First-principles data

crystal	system	theory	remark	result
amorphous In-Zn oxide (In:Zn = 1:3)	nearest metal to an H on metal at an O vacancy holding two H (charge +2)	HSE06 ΔSCF on r2SCAN geometries	not checked against measurements; a learned potential made the glass; without the cell's charged background, about 0.2 eV higher per unit of positive charge	ΔEB(Zn 2p) relative to the Zn average in the defect-free film (mean of 4 sites where the atom is Zn) 0.49 eV; minimum Zn 2p core-level shift (CLS) across 4 Zn sites, referenced to the mean Zn binding energy in the defect-free film 0.25 eV; shift in Zn 2p core-electron binding energy (ΔCEBE) from the Zn average of the film without defects, maximum of 4 zinc sites 0.93 eV
amorphous InGaZnO4 of low density (5.53 g/cm³)	Zn atom (with a share of the trapped electrons; neighbours O at 1.97, 2.06 and 2.09 Å; nearest metal In at 2.58 Å; 2.43 Å from the defect) at interstitial H (charge -1; as a hydroxyl; nearest metals Zn at 2.4 Å, Zn at 2.5 Å, Zn at 2.7 Å, In at 3.2 Å and Ga at 3.3 Å)	HSE06 ΔSCF on r2SCAN geometries	not checked against measurements; a learned potential made the glass; it may ionize in a larger cell; metals trap two of the electrons, and in HSE06 such forms are almost never as stable as charge +1; includes a lasting rearrangement of the glass; without the cell's charged background, about 0.2 eV higher per unit of positive charge	Zn 2p chemical shift in binding energy, referenced to the average of all Zn sites in the defect-free film -0.23 eV
B4 zinc(II) oxide	Se_O center, charge 0, atom: Zn with 3 O at 1.96 to 1.97 Å and 1 Se at 2.33 Å, 2.3 Å from the defect	PBEsol ΔSCF on r2SCAN geometries	such values missed their lab check, which had only other elements	Zn 2p core-level shift relative to the perfect crystal 0.15 eV
amorphous In-Ga-Zn oxide (In:Ga:Zn = 3:1:2)	Zn atom (neighbours O at 1.96, 1.97 and 1.99 Å; H at 1.70 Å; nearest metal Ga at 2.98 Å; 1.7 Å from the defect) at an O vacancy holding two H (charge +2; as one H on metal and a hydroxyl; the missing O was bonded to 1 In, 1 Ga and 2 Zn; nearest metals Zn at 1.7 Å, Ga at 2.0 Å, Zn at 2.1 Å, In at 3.0 Å and Ga at 3.4 Å)	r2SCAN ΔSCF	not checked against measurements; a learned potential made the glass; includes a lasting rearrangement of the glass; without the cell's charged background, about 0.2 eV higher per unit of positive charge	Zn 2p chemical shift in binding energy, referenced to the average of all Zn sites in the defect-free film 0.59 eV
amorphous In-Ga-Zn oxide (In:Ga:Zn = 1:1:4)	Zn atom (with a share of the trapped electrons; neighbours O at 1.98, 2.00 and 2.02 Å; nearest metal Zn at 2.52 Å; 1.86 Å from the defect) at an O vacancy (charge 0; the missing O was bonded to 4 Zn; nearest metals Zn at 1.5 Å, Zn at 1.8 Å, Zn at 1.9 Å, Zn at 3.2 Å and Zn at 3.3 Å)	r2SCAN ΔSCF	not checked against measurements; a learned potential made the glass	Zn 2p chemical shift in binding energy, referenced to the average of all Zn sites in the defect-free film -0.10 eV
In-Ga-Zn oxide (amorphous, 1:1:2 metal atomic ratio)	metal with a share of the trapped electrons at an O vacancy (charge 0)	LAK ΔSCF on r2SCAN geometries	not checked against measurements; a learned potential made the glass; some sites may ionize in a larger cell; most sites include a lasting rearrangement of the glass	ΔEB(Zn 2p) relative to the Zn average in the defect-free film (mean of 5 sites where the atom is Zn) -0.18 eV; minimum Zn 2p core-level shift (CLS) across 5 Zn sites, referenced to the mean Zn binding energy in the defect-free film -0.54 eV; shift in Zn 2p core-electron binding energy (ΔCEBE) from the Zn average of the film without defects, maximum of 5 zinc sites 0.30 eV; 1-sigma scatter of the Zn 2p core-electron binding energy shift (ΔCEBE) across 5 sites where the atom concerned is zinc 0.37 eV
In-Ga-Zn oxide (amorphous, 1:3:2 metal atomic ratio)	Zn atom (with a share of the trapped electrons; neighbours O at 1.97 and 2.02 Å; nearest metal In at 2.72 Å; 1.66 Å from the defect) at an O vacancy (charge 0; the missing O was bonded to 1 In, 1 Ga and 1 Zn; nearest metals Zn at 1.7 Å, In at 2.0 Å, Ga at 2.6 Å, Zn at 3.2 Å and Ga at 3.6 Å)	LAK ΔSCF on r2SCAN geometries	not checked against measurements; a learned potential made the glass	Zn 2p chemical shift in binding energy, referenced to the average of all Zn sites in the defect-free film -0.02 eV